Task: estimate the r2SCAN result for the recoil ejection of Hf(NH2) from the surface of aminated m-HfO2(001) bearing 3.8 μ-NH2 and 3.8 μ-OH per nm² (collective kick of the Hf(NH2) unit (shared ligands in) along the surface normal, outward, 5 Hf–O and 1 N–Hf bonds to the surface, Hf at −2.15 Å relative to the highest atom, 1.06 nm² cell, 0 K).
Answer: mean length of its Hf-O bonds to the surface (before the kick) 2.08 Å, length of its N-Hf bond to the surface (before the kick) 2.31 Å, Hf-N bond length within the group (before the kick) 2.20 Å, mean N-H bond length within the group (before the kick) 1.02 Å, total Bader charge of the group (before the kick) 1.98 e and Bader charge of the kicked Hf (before the kick) 2.56 e